First-principles data

A C atom (in C6H18N3Zr; bonded to 3 H and N; one of 6 alike) of the adsorbed product of the step O-H* + Zr(NMe2)4 → O-Zr(NMe2)3* + HNMe2 on chlorinated α-Al2O3(0001) (5.1 terminal Cl/nm², 5.1 bridging OH/nm²) (coverage 0.73 per nm²) was studied in PBEsol ΔSCF on r2SCAN+rVV10 geometries (remark: not checked against measurements; the product may have lower forms), where its C 1s core-level shift (CLS) vs. gas-phase Zr(NMe2)4 C bonded to 3 H and N, mean of 8 alike atoms equals 1.43 eV.
Within LAK ΔSCF on r2SCAN geometries, an O atom (neighbours Ga at 1.75 Å (which has 4 O), Zn at 1.90 Å (4 O), In at 2.16 Å (4 O); 3.3 Å from the defect) at an O vacancy with one H 2.5 Å away (charge -1; as H on metal; the missing O was bonded to 2 In and 2 Zn; the metals nearest to the vacant site are In at 1.7 Å, Zn at 1.8 Å, In at 2.1 Å, Zn at 2.3 Å and Ga at 3.4 Å) in low-density amorphous InGaZnO4 (5.24 g/cm³) (remark: not checked against measurements; a learned potential made the glass; it may ionize in a larger cell; metals trap two of the electrons, and in HSE06 such forms are almost never as stable as charge +1; without the cell's charged background, about 0.2 eV higher per unit of positive charge) is found to have an oxygen 1s core-level binding energy minus its mean value in the film without defects of -0.48 eV.
the reaction CF2C(O)CC(CF3)O* → CF3C(O)CC(CF)O* + F* on Al/Cu-terminated θ-CuAl2(101) was studied in r2SCAN+rVV10//rev-vdW-DF2 (remark: the same calculation in rev-vdW-DF2 missed its lab check; the surface itself rearranges), where its barrier height from the adsorbed reactant to the transition state equals 0.50 eV.
the aqueous oxidation of the Si-Si bond of SiF3-Si(SiH3)2GeH3 (a cluster model of SiGe) by HO2⁻ (3 further explicit waters, etchant at 1 mol/L, multistep oxidation) was studied in ωB97M-V/C-PCM//B3LYP-D4 (remark: this method missed its lab check), where its Gibbs free energy of the reactant complex relative to the separated reactants at 25 °C equals 18.9 kJ/mol, its free energy of the adduct intermediate relative to the isolated reactants at 25 °C equals -63.4 kJ/mol, its Gibbs free energy of TS2 (Si–O formation, Si–Si and O–O cleavage, H transfer) relative to the separated reactants at 25 °C equals -25.6 kJ/mol and its ΔG(separated reactants → product complex) at 25 °C equals -580.1 kJ/mol.